DFT results

r²SCAN+D3(BJ) predicts that S₂Sb₄SeTe₃ (Cm, monoclinic) (remark: doubtful: it includes the strain energy of another functional's geometry) has an enthalpy of mixing ΔH_mix from the R3m end members Sb₄Se₃Te₃ and Sb₄S₃Te₃ of -1.896 meV/atom.